monoclinic HfO2(001) between Ti3AlC(001) electrodes, O atom (bonded to 3 Hf at 2.01 to 2.22 Å; 2.9 Å from the defect's centre; 4.8 Å into the monoclinic HfO2(001) from the electrode's outer plane) at Cl on O's site (2.2 Å into the monoclinic HfO2(001) from the electrode's outer plane) in a stack
functional: DFT (r2SCAN)
remark: one small model of the interface; the stack's own moments are left out
q_Bader(O) in the ground state: -1.35 e
electron gain on the core-hole atom in bands within about 1 eV of the Fermi level: 0.00

hydroxylated m-ZrO2(-111) slab with 4.5 bridge-bonded OH per nm² of surface, surface O atom (bonded to H and Zr, and to Al of the adsorbate; 0.9 Å above the adsorbate-free surface's top heavy atom) beside intact adsorbed AlEt3, adsorbate coverage of 0.75 per nm²
functional: r2SCAN on r2SCAN+rVV10 geometries
remark: a bond of the surface opens
ground-state q_Bader(O): -1.41 e
Bader charge of O with the core hole (hole charge included): -0.95 e

cubic Y2O3 in Ia-3, Al on Y's site next to a vacancy of O, charge +2, on the Y site with 6 O at 2.25 to 2.33 Å
functional: DFT (r2SCAN)
QTAIM charge of a single O atom 1.7 Å away from the defect centre: -1.58 e
QTAIM charge of a single O atom 1.8 Å away from the defect centre: -1.59 e
QTAIM charge of a single O atom 2.6 Å away from the defect centre: -1.55 e
QTAIM charge of a single Y atom 3.0 Å away from the defect centre: 2.17 e
O QTAIM charge (single atom, 3.0 Å from the defect centre, lower-valued of 2 site types there): -1.56 e
net Bader charge of one oxygen atom located 3.0 Å from the center of the defect, for the higher-valued of 2 kinds of site there: -1.43 e

beta-Ga2O3, Ti_{Ga}–In_{Ga} center, Ga site (6 × O, 1.94–2.07 Å), q = +1
functional: DFT (r2SCAN)
QTAIM charge of a single O atom 1.3 Å away from the defect centre: -1.23 e
QTAIM charge of a single O atom 1.5 Å away from the defect centre: -1.30 e
QTAIM charge of a single O atom 2.4 Å away from the defect centre: -1.26 e
QTAIM charge of a single O atom 2.5 Å away from the defect centre: -1.30 e
⟨q_Bader⟩ over 2 O atoms at 2.6 Å from the defect centre: -1.29 e
QTAIM charge of a single Ga atom 3.0 Å away from the defect centre: 1.92 e

monoclinic HfO2, Sr_{Hf}–Sn_{Hf} center, defect charge of -2
functional: DFT (r2SCAN)
QTAIM charge of a single O atom 4.3 Å away from the defect centre: -1.35 e

bare Ge(100), with buckled dimers (p(2×2)), O atom (bonded to C, and to Ge of the surface; accepting an H bond from O) of intact adsorbed hexafluoroacetylacetone (enol), coverage 0.78 per nm²
functional: r2SCAN on r2SCAN+rVV10 geometries
ground-state q_Bader(O): -1.20 e
Bader charge of O with the core hole (hole charge included): -0.73 e
core-hole-induced increase in the adsorbate's Bader electron count (overestimates CT): 0.35

α-Al2O3 in R-3c, Zn on Al's site next to Zr on Al's site, charge 0
functional: DFT (r2SCAN)
⟨q_Bader⟩ over 3 O atoms at 1.6 Å from the defect centre: -1.53 e
⟨q_Bader⟩ over 3 O atoms at 2.7 Å from the defect centre: -1.58 e
QTAIM charge of a single Al atom 2.8 Å away from the defect centre: 2.52 e
⟨q_Bader⟩ over 2 Al atoms at 2.9 Å from the defect centre: 2.52 e
⟨q_Bader⟩ over 3 O atoms at 3.0 Å from the defect centre: -1.58 e
⟨q_Bader⟩ over 2 Al atoms at 3.0 Å from the defect centre: 2.52 e

m-HfO2(001) between two TaN(001) contacts, O atom (bonded to 2 Hf at 2.00 to 2.20 Å and 1 Ta at 2.02 Å; 3.7 Å from the defect's centre; 1.8 Å into the monoclinic HfO2(001) from the electrode's outer plane) at Al on Hf's site (3.2 Å into the monoclinic HfO2(001) from the electrode's outer plane) in a stack
functional: DFT (r2SCAN)
remark: one small model of the interface; the stack has a lower, rebuilt form; includes a wider rearrangement of the stack; atoms move off their sites
q_Bader(O) in the ground state: -1.32 e
electron gain on the core-hole atom in bands within about 1 eV of the Fermi level: 0.00

AlAs, Si_{Al}–O_{As} center, charge 0, atom: O with 3 Al at 1.89 Å, part of the defect
functional: DFT (r2SCAN)
O Bader charge q (ground state): -1.75 e

hydroxylated anatase TiO2(001), with 4.7 terminal OH per nm², surface O atom (bonded to Ti, and to Si of the adsorbate; accepting an H bond from O; 0.1 Å above the adsorbate-free surface's top heavy atom) beside the adsorbed product of the step O-H* + Si2Cl6 → O-Si(SiCl3)Cl2* + HCl (SiCl3 = trichlorosilyl), coverage 0.78 per nm²
functional: r2SCAN on r2SCAN+rVV10 geometries
remark: the real surface's full reconstruction is left out; the product may have lower forms
ground-state q_Bader(O): -1.42 e
Bader charge of O with the core hole (hole charge included): -0.85 e

hexagonal La2O3, H_{i}–Si_{La} center, charge +2, atom: O with 5 La at 2.40 to 2.79 Å, 3.7 Å from the defect
functional: DFT (r2SCAN)
O Bader charge q (ground state): -1.40 e
change in O Bader charge relative to the perfect crystal: 0.04 e

(101) surface of α-cristobalite SiO2 with a single-silanol density of 4.9 nm⁻², O atom (in C6H13O3V; bonded to C and V) of the adsorbed product of the step O-VO(OiPr)2* + H → O-VO(OiPr)(OCMe2)* + H2 (earlier: VO(OiPr)3 binds at O-H and loses OiPr as iPrOH), adsorbate coverage of 0.61 per nm²
functional: r2SCAN on r2SCAN+rVV10 geometries
remark: the product may have lower forms
ground-state q_Bader(O): -1.17 e

hydroxylated wurtzite ZnO(0001), with 5.6 bridging OH per nm², surface O atom (bonded to Zn, and to Si of the adsorbate; accepting an H bond from O; 0.7 Å above the adsorbate-free surface's top heavy atom) beside reacted Si2Cl6 (split into Cl5Si2 (on O) and Cl (on Zn)), coverage 0.92 per nm²
functional: r2SCAN on r2SCAN+rVV10 geometries
remark: the slab has an unscreened polarization field; other products may be lower
ground-state q_Bader(O): -1.50 e
Bader charge of O with the core hole (hole charge included): -0.88 e

a-InGaZnO4 functionalized with OH at 6.9 groups/nm², surface O atom (bonded to Ga and In; accepting an H bond from N; 0.4 Å below the adsorbate-free surface's top heavy atom) beside reacted SiH2(NEt2)2 (turned into C8H23N2Si (with H from the slab, on Ga and O)), adsorbate coverage of 0.43 per nm²
functional: r2SCAN on r2SCAN+rVV10 geometries
remark: one small patch, and a learned potential made the glass; the surface is metastable, as it has a lower form; other products may be lower
ground-state q_Bader(O): -1.25 e
Bader charge of O with the core hole (hole charge included): -0.77 e

bare Ru(0001), O atom (bonded to C, and to Ru of the surface; one of 4 alike) of intact adsorbed dicobalt hexacarbonyl tert-butylacetylene, coverage 0.63 per nm²
functional: r2SCAN on r2SCAN+rVV10 geometries
remark: partly dissociated, with a bond stretched by over 18%
ground-state q_Bader(O): -1.10 e
Bader charge of O with the core hole (hole charge included): -0.74 e
core-hole-induced increase in the adsorbate's Bader electron count (overestimates CT): 0.88
max–min spread in initial-state O 1s chemical shifts among like atoms: 0.14 eV

amorphous HfO2 between TiN(111) electrodes with 5.2 more O per nm², O atom (bonded to 3 Hf at 2.02 to 2.17 Å; 3.8 Å into the amorphous HfO2 from the electrode's outer plane) in a stack
functional: DFT (r2SCAN)
remark: one small model of the interface; the stack has a lower, rebuilt form
q_Bader(O) in the ground state: -1.35 e
electron gain on the core-hole atom in bands within about 1 eV of the Fermi level: 0.00

rhombohedral LaAlO3, Sr_{La}–Sr_{La} center, defect charge of 0
functional: DFT (r2SCAN)
QTAIM charge of a single O atom 5.6 Å away from the defect centre: -1.56 e
QTAIM charge of a single O atom 6.4 Å away from the defect centre: -1.57 e

HfSiO4 in I41/amd, F on O's site next to Y on Hf's site, charge 0, atom: O with 1 Si at 1.61 Å, 1 Hf at 2.18 Å and 1 Y at 2.21 Å, 2.2 Å from the defect
functional: DFT (r2SCAN)
O Bader charge q (ground state): -1.51 e
change in O Bader charge relative to the perfect crystal: -0.03 e

bare GaN(10-10), O atom (bonded to C, and to Ga of the surface; one of 2 alike) of intact adsorbed CO2, coverage 1.01 per nm²
functional: r2SCAN on r2SCAN+rVV10 geometries
ground-state q_Bader(O): -1.19 e
Bader charge of O with the core hole (hole charge included): -0.70 e
core-hole-induced increase in the adsorbate's Bader electron count (overestimates CT): 0.47

bare bixbyite In2O3(111), surface O atom (bonded to 3 In, and to C of the adsorbate; 0.1 Å above the adsorbate-free surface's top heavy atom) beside intact adsorbed acetic acid, coverage 0.56 per nm²
functional: r2SCAN on r2SCAN+rVV10 geometries
remark: at best metastable, as a reacted form is lower
ground-state q_Bader(O): -1.20 e
Bader charge of O with the core hole (hole charge included): -0.75 e

adsorbate-free Cu (100) facet, O atom (bonded to H and C, and to 2 Cu of the surface) of intact adsorbed iPrOH, adsorbate coverage of 0.99 per nm²
functional: r2SCAN on r2SCAN+rVV10 geometries
ground-state q_Bader(O): -1.20 e
Bader charge of O with the core hole (hole charge included): -0.86 e
core-hole-induced increase in the adsorbate's Bader electron count (overestimates CT): 0.45

rutile GeO2 in P42/mnm, Si_{Ge}–Ga_{Ge} center, charge -1, atom: O with 1 Si at 1.75 Å, 1 Ge at 1.87 Å and 1 Ga at 1.95 Å, 1.8 Å from the defect
functional: DFT (r2SCAN)
O Bader charge q (ground state): -1.43 e
change in O Bader charge relative to the perfect crystal: -0.14 e

TiN(111) with a full NH adlayer extending the nitrogen sublattice, O atom (bonded to C and Hf; accepting an H bond from N; one of 4 alike) of intact adsorbed Hf(OMe)4, adsorbate coverage of 1.08 per nm²
functional: r2SCAN on r2SCAN+rVV10 geometries
remark: an idealized termination
ground-state q_Bader(O): -1.22 e
max–min spread in initial-state O 1s chemical shifts among like atoms: 0.07 eV

ZrSiO4 in I41/amd, Y on Zr's site next to interstitial H, charge 0, atom: O with 1 Si at 1.61 Å, 1 Y at 2.20 Å and 1 Zr at 2.20 Å, 2.2 Å from the defect
functional: DFT (r2SCAN)
O Bader charge q (ground state): -1.50 e
change in O Bader charge relative to the perfect crystal: -0.02 e